[PBEsol] HfVO₄ [I-4m2], no spin: volume = 12.2 Å³ per atom
[HSE06@PBE] ordered Mg₀.₅Cd₀.₅S [R3m], -1.5% biaxial strain in the (10-10) plane: calculated smallest direct gap = 2.881 eV
[PBEsol] ordered In₀.₅Al₀.₅N [P3m1], +3% uniaxial strain along [0001], other dimensions held: mean distance to the nearest neighbour = 2.002 Å, shortest distance from Al to its first shell of neighbours = 1.900 Å, longest distance from Al to its first shell of neighbours = 2.003 Å
[optB88-vdW] rock-salt InN [Fm-3m]: longitudinal speed of sound in a polycrystal = 5.920 km/s, transverse speed of sound in a polycrystal = 3.441 km/s, elastic Debye temperature = 480.4 K [experiment: InN (P63mc): Debye temperature = 660 K (calorimetric, fit over narrow temperature range, heat capacity Debye fit)]